Simulation summary

With derived from r2SCAN and from the RPA on formation and cohesion (on r2SCAN's orbitals), we obtain for orthorhombic Co2 Ge1 Sc6 (Immm, #71) a ΔEf(RPA) − ΔEf(DFT) of -0.03 eV atom⁻¹.

Calculations on Ti2ZnN (Cmcm) with derived from r2SCAN and from the RPA on formation and cohesion (on r2SCAN's orbitals) yield a ΔEf(RPA) − ΔEf(DFT) of 0.127 eV atom⁻¹.